When La<sub>2</sub>PbSnO<sub>6</sub> (space group R3, #146) is calculated with GGA-PBEsol, the cell volume per atom is 16.0 Å^3/atom. We ran v2-sregTM on a (010) slab of CuP<sub>4</sub> (space group P2<sub>1</sub>/c, #14) (film thickness 9.7 Å) (remark: doubtful) and found that its DOS within ~0.2 eV of E<sub>F</sub> is 0.341 states/eV per atom. When Ga<sub>As</sub> (site 3 of 4) in AsS<sub>2</sub> (space group P2<sub>1</sub>, #4) (substituted fraction x = 1/8) is calculated with GW (G0W0@r2SCAN), the calculated max. energy gap near E<sub>F</sub> is 2.432 eV and the calculated HOMO-LUMO gap is 2.432 eV. We ran DFT-LDA on a (010) slab of Al<sub>2</sub>GaPAs<sub>2</sub> (space group Imm2, #44) (film thickness 17.8 Å) and found that its ionization potential (IP) is 5.43 eV. We ran HSE06 hybrid DFT on Ca<sub>2</sub>SnS<sub>3</sub>O (space group Pmc2<sub>1</sub>, #26) and found that its cell volume per atom is 20.4 Å^3/atom. When a (010) slab of TiCo<sub>6</sub>Al<sub>5</sub> (space group Cmmm, #65) (film thickness 12.0 Å) is calculated with SOGGA, the WF is 4.92 eV. We ran optPBE-vdW on a (110)-cut slab of HfAu<sub>2</sub>Zn (approximately 9 Å thick, with Zr on the outermost Hf sites) and found that its DOS within ~0.2 eV of E<sub>F</sub> is 0.643 states/eV per atom. When a (001) slab of Mg<sub>2</sub>Pd<sub>2</sub>Ga<sub>3</sub> (space group C2/m, #12) (film thickness 6.2 Å) is calculated with WC, the DOS within ~0.2 eV of E<sub>F</sub> is 0.872 states/eV per atom. We ran HSEsol on a (100) slab of SrCuNiP<sub>2</sub> (space group I-4m2, #119) (film thickness 8.0 Å) and found that its DOS within ~0.2 eV of E<sub>F</sub> is 0.399 states/eV per atom. When a neutral Au-on-Sn antisite (next to 2 Sn) in Sr3AuSn3 (space group P-1) (28-atom cell, from the pure elements) is calculated with SOGGA (remark: doubtful: it includes the strain energy of another functional's geometry), the E<sub>f</sub> is 0.62 eV. We ran DD-PBE0 on C<sub>Si</sub> (site 1 of 4) in SiO<sub>2</sub> (space group C2, #5) (dopant: C, 25%) and found that its calculated max. energy gap near E<sub>F</sub> is 11.41 eV and its calculated HOMO-LUMO gap is 11.41 eV. Measurements on undoped SiO2 (phase not stated) find a band gap of 8.8 eV. We ran PET-OMat-S (machine-learned potential) on CuAl<sub>2</sub>AsSe<sub>2</sub> (space group F222, #22) and found that its arithmetic mean of the Voigt and Reuss shear moduli is 31.83 GPa, its isotropic Young's modulus in the Voigt–Reuss–Hill (VRH) scheme is 82.11 GPa, its Poisson's ratio (Hill) is 0.290, its v<sub>L</sub> (polycrystal) is 5.008 km s⁻¹, its isotropic aggregate V<sub>S</sub> is 2.725 km s⁻¹ and its Debye temperature from elastic wave velocities is 320.0 K. We ran BEEF-vdW on Ir<sub>3</sub>Cu<sub>2</sub> (space group R-3m, #166) and found that its DOS within ~0.4 eV of E<sub>F</sub> is 0.895 states/eV per atom. When neutral v<sub>Hf</sub> (site 1 of 2) in Hf<sub>3</sub>Zr<sub>4</sub>N<sub>7</sub> (space group C2/m, #12) (42-atom simulation cell, with respect to the elemental phases) is calculated with r2SCAN+SOC (remark: doubtful: it includes the strain energy of another functional's geometry), the E<sub>f</sub> is 2.06 eV. When La<sub>3</sub>Cu<sub>2</sub>Sn<sub>2</sub> (space group Immm, #71) is calculated with HSE06 hybrid DFT (remark: doubtful: it includes the strain energy of another functional's geometry), the formation enthalpy is -0.64 eV atom⁻¹. When Na<sub>Ti</sub> in Ni3Sn-type Ti<sub>3</sub>In (dopant: Na, 16.7%) is calculated with GGA-PBEsol, the DOS within ~0.4 eV of E<sub>F</sub> is 1.325 states/eV per atom. When a (001) slab of In<sub>3</sub>Te (space group Pnma, #62) (film thickness 9.7 Å) is calculated with HSE06 hybrid DFT, the calculated VBM–CBM gap is 0.00 eV. We ran DFT-LDA on a (100) slab of BaAg<sub>2</sub>GaGe (space group P4/nmm, #129) (film thickness 6.8 Å) (remark: doubtful) and found that its DOS within ~0.2 eV of E<sub>F</sub> is 0.643 states/eV per atom. When a (10-10) slab of TaWN (space group P31m, #157) (film thickness 13.5 Å) is calculated with MACE-MPA-0 (machine-learned potential), the surface energy σ is 2.26 J m⁻². We ran DD-r2SCANH on neutral v<sub>F</sub> (next to 2 Li and 2 Mn) in Li<sub>2</sub>MnF<sub>5</sub> (space group C2/c, #15) (32-site supercell) and found that its calculated HOMO-LUMO gap is 3.082 eV, its total spin magnetic moment of the cell is 1 Bohr magnetons and its maximum atom-resolved spin moment is 4.301 Bohr magnetons. We ran HISS on a (110) slab of SnPtGe (space group F-43m, #216) (film thickness 6.6 Å) and found that its calculated VBM–CBM gap is 0.00 eV. When Ni2Pd4AgBi (space group P4/mmm) is calculated with r2SCAN+rVV10, the net magnetic moment μ is 0.18 μB per atom. We ran r2SCAN meta-GGA on Pd<sub>Ni</sub> in Sc<sub>2</sub>Ni<sub>2</sub>O<sub>7</sub> (space group Fd-3m, #227) (substituted fraction x = 1/8) (remark: doubtful: two programs disagree under PBEsol) and found that its substitution energy is 1.35 eV. When neutral H<sub>i</sub> in Cs<sub>2</sub>LaLuS<sub>4</sub> (space group P-3m1, #164) (32-atom simulation cell, with respect to the elemental phases) is calculated with HSE06 hybrid DFT (remark: doubtful: it includes the strain energy of another functional's geometry), the E<sub>f</sub> is 1.88 eV. When Ca substituting for Sb (3-fold site) in stibnite Sb2S3 (space group Pnma) (1 in 16) is calculated with HSE06+D3(BJ) (remark: doubtful: it includes the strain energy of another functional's geometry), the substitution energy is -3.16 eV. When a (11-20) slab of SrCa<sub>2</sub>Zn<sub>2</sub>Ga<sub>2</sub> (space group R-3m, #166) (film thickness 4.5 Å) is calculated with DFT-LDA (remark: doubtful: it includes the strain energy of another functional's geometry), the surface energy σ is 0.96 J m⁻². When ordered Sn<sub>2</sub>HgSe<sub>1.5</sub>Te<sub>1.5</sub> (space group Pm, #6) is calculated with GGA-PBEsol, the formation enthalpy is -0.27 eV atom⁻¹. When Cd<sub>Li</sub> (site 1 of 2) in Li<sub>2</sub>TaO<sub>3</sub> (space group Fddd, #70) (dopant: Cd, 6.25%) is calculated with HSE06 hybrid DFT (remark: doubtful: a missing or small moment may come from starting with too little spin, or none), the calculated HOMO-LUMO gap is 0.000 eV. We ran HSE06 hybrid DFT on a free-standing 2D crystal of ilmenite-type SnTiO<sub>3</sub> (space group R-3, #148) (1L nanosheet) and found that its ionization potential (IP) is 6.08 eV. We ran HSE06 hybrid DFT on I<sub>Br</sub> (4-fold site) in CsLi<sub>2</sub>Br<sub>3</sub> (space group P-4m2, #115) (substituted fraction x = 1/24) and found that its calculated max. energy gap near E<sub>F</sub> is 5.546 eV and its calculated HOMO-LUMO gap is 5.546 eV. We ran GGA-PBEsol on Y<sub>3</sub>Sc<sub>2</sub>InN<sub>6</sub> (space group Pmm2, #25) and found that its B<sub>0</sub> is 182 GPa. When a (010) slab of Ti<sub>2</sub>NbB<sub>4</sub> (space group Immm, #71) (film thickness 8.1 Å) is calculated with r2SCAN+SOC, the WF is 4.48 eV.